DFT results

* cubic NiP2 [Pa-3], (111) surface, ending in 3 P over P: r2SCAN outward displacement of the outermost P atoms relative to the slab centre -0.45 Å
* MoPt2-type VPt2 (110), VPt2 termination above VPt2: r2SCAN outward displacement of the outermost Pt atoms relative to the slab centre -0.02 Å, outward displacement of the outermost V atoms relative to the slab centre -0.05 Å
* orthorhombic PrPt (110) [Cmcm, orthorhombic], Pt termination above Pr: r2SCAN outward displacement of the outermost Pt atoms relative to the slab centre -0.28 Å
* rhombohedral RbYbO2 (10-11) [R-3m, rhombohedral], a half-occupied layer of Rb termination above O: r2SCAN outward displacement of the outermost Rb atoms relative to the slab centre 0.81 Å